Q: What does LDA give for SnSiO4 [Cmmm]?
A: The theoretical direct gap E_g,dir is 2.079 eV.

Task: estimate the PBE result for In₂O₃ [#164].
Answer: theoretical direct gap E_g,dir 0.539 eV
In experiments on In2O3 (Ia-3), the optical gap is 3.75 eV (undoped).

Task: estimate the HSE06@PBE result for CsCaBr₂I [#51].
Answer: theoretical direct gap E_g,dir 4.736 eV

Q: What does GW (G0W0 from PBE) give for zincblende ZnSe?
A: The theoretical direct gap E_g,dir is 2.110 eV.
As measured, it has a band gap of 2.69 eV.

Q: What does LDA give for InGa3Se4 [P3m1] (on the lattice of InGa3S4)?
A: The theoretical direct gap E_g,dir is 1.104 eV.

Q: What does PBEsol+SOC give for cubic GeTe [Fm-3m] (remark: doubtful: the gap is so narrow that the bands may be crossed or inverted)?
A: The theoretical direct gap E_g,dir is 0.074 eV.

Q: What does r2SCANh give for ZrTi3O8 [C2/m] (at 6 GPa)?
A: The theoretical direct gap E_g,dir is 3.327 eV.

Task: estimate the PBE0@PBE result for CaAl₂ZrO₆ [#123].
Answer: theoretical direct gap E_g,dir 5.156 eV

Task: estimate the HSEsol result for AlVO4 [Cmmm].
Answer: theoretical direct gap E_g,dir 1.474 eV

Task: estimate the PBE result for rutile TiO₂ (at 5 GPa).
Answer: theoretical direct gap E_g,dir 1.866 eV
In the lab, TiO2 (rutile, P42/mnm) at ambient pressure shows a smallest direct gap of 3.2 eV.

Task: estimate the LDA (VWN) result for ordered MgZr₀.₅Ti₀.₅O₃ [#123].
Answer: theoretical direct gap E_g,dir 1.077 eV

Q: What does HSE06 give for KY2CuS4 [Cmcm] (-0.5% biaxial strain in the (001) plane)?
A: The theoretical direct gap E_g,dir is 1.994 eV.

Task: estimate the AM05 result for a 2D sheet of WSSe.
Answer: theoretical direct gap E_g,dir 1.865 eV

Task: estimate the PBE+D3(BJ) result for MgB₂Br₈ [#164] (at 2 GPa).
Answer: theoretical direct gap E_g,dir 1.627 eV

Q: What does HSE06 give for K₂SeO [#187]?
A: The theoretical direct gap E_g,dir is 1.710 eV.

Q: What does revPBE give for ZrSi5N8 [Pm]?
A: The theoretical direct gap E_g,dir is 2.718 eV.

Task: estimate the AM05 result for ordered Ge₀.₄Si₀.₆ [#166].
Answer: theoretical direct gap E_g,dir 0.744 eV

Q: What does GW (G0W0 from PBEsol) give for ordered Sn₀.₇₅Si₀.₂₅C [#215] (+1.5% biaxial strain in the (001) plane)?
A: The theoretical direct gap E_g,dir is 2.091 eV.

Task: estimate the r2SCAN result for a 2D sheet of Bi₂S₃ (-2% biaxial strain in its plane).
Answer: theoretical direct gap E_g,dir 1.854 eV

Task: estimate the GW (G0W0 from PBE) result for ordered KCl₀.₅Br₀.₅ [#123] (at 1.5 GPa).
Answer: theoretical direct gap E_g,dir 7.449 eV

Q: What does mBJ give for cubic GaSb (-1.5% biaxial strain in the (111) plane)?
A: The theoretical direct gap E_g,dir is 0.617 eV.
In the lab, unstrained GaSb (ZnS type, F-43m) shows a band gap of 0.7 eV (298 K).

Q: What does PBE give for RbCl [#225] (on the lattice of KCl)?
A: The theoretical direct gap E_g,dir is 5.546 eV.
Experimentally, unstrained RbCl (Fm-3m) has a band gap of 8.3 eV.

Task: estimate the PBE result for Ga₃Al₃As₅P [#156].
Answer: theoretical direct gap E_g,dir 0.733 eV

Task: estimate the AM05 result for HfZrTi2O8 [Pm].
Answer: theoretical direct gap E_g,dir 3.390 eV